## tantalum rhenium silicide (TaReSi) [Pnma], (101) surface plane
r2SCAN+rVV10 results
surface energy per unit area: 2.88 J m⁻²

## intermetallic ZrTi<sub>2</sub>(20-21) surface [P6/mmm]
r2SCAN+rVV10 results
surface energy per unit area: 2.16 J m⁻²

## zirconium titanium nitride (Zr<sub>2</sub>TiN) [R-3m]
r2SCAN meta-GGA results
maximum magnetic moment on an individual atom: 1.16 μB
μ<sub>0M</sub>: 0.00 T
unsigned degree of spin polarisation at E<sub>F</sub>: 0.00 %
energy of the lowest non-ferromagnetic order relative to the ferromagnetic state: -81 meV per magnetic atom

## As1 Ge2 Te4 [C2/m]
r2SCAN+rVV10 results
magnetic moment per atom: 0.00 μ_B/atom

## silver magnesium gallium telluride (AgMg<sub>2</sub>GaTe<sub>4</sub>) [I-42m]
r2SCANh results
computed band-gap energy: 2.29 eV

## B2 H2 K2 O18 P4 Y2 [P-1]
DD-RSH-CAM with spin-orbit coupling results
offset of the lowest direct gap above the band gap calculated with DD-RSH-CAM: 0.03 eV

## Sn7SbO16 [Immm], (010) surface
r2SCAN meta-GGA results
work function Φ: 5.43 eV

## Cd1 Cl1 H1 S1 [P6<sub>3</sub>mc]
HSE06 hybrid DFT results
computed smallest valence-to-conduction band separation at the same k-point: 3.67 eV
computed E<sub>gap</sub> with SO coupling: 3.65 eV

## intermetallic Zr<sub>10</sub>Ir<sub>3</sub>Pt<sub>3</sub>(0001) surface [P-62m]
r2SCAN meta-GGA results
adsorption energy of the undissociated H<sub>2</sub>S molecule with the r²SCAN meta-GGA: -0.86 eV

## intermetallic Cr<sub>3</sub>Ir<sub>7</sub> [Amm2]
r2SCAN meta-GGA results
enthalpy of formation: -0.18 eV per atom

## neodymium palladium arsenide (NdPdAs) [P6<sub>3</sub>/mmc]
r2SCAN meta-GGA results
calculated density: 8.39 g/cm^3
decomposition energy ΔE<sub>d</sub> (compound minus competing phases): -26 meV per atom
N(E<sub>F</sub>): 0.28 per eV per atom

## strontium tungsten nitride (SrWN<sub>3</sub>) [P1]
DD-RSH-CAM with spin-orbit coupling results
computed band-gap energy: 2.15 eV

## Ba2 O5 Se1 [P2<sub>1</sub>/c]
r2SCAN meta-GGA results
magnetic moment per atom: 0.00 μ_B/atom

## NiAs-type PtBi
r2SCAN meta-GGA results
enthalpy of formation: -0.28 eV per atom

## SrSn2O3 [Pcca], F on O's site
the study of a defect in HSE06 (with r2SCAN+rVV10's lattice and size correction) results
E<sub>A</sub> − E<sub>VBM</sub> of the defect (HSE06): 2.37 eV
HSE06 energy separation between the deepest defect level and the nearest band edge: 1.14 eV
ionisation energy of the F donor (E<sub>CBM</sub> − E<sub>D</sub>) from HSE06: 1.14 eV

## zirconium tantalum carbide (ZrTa<sub>2</sub>C<sub>2</sub>) [Immm], (011) surface plane
r2SCAN+rVV10 results
work function Φ: 3.96 eV